First-principles data

TM gives monoclinic lithium lead bromide Li2PbBr4 (space group C2/m) (remark: doubtful: it relaxed to a cell whose proportions differ from the given one's by over 8%) a harmonic mean of the directional hole effective masses of 0.838 m0.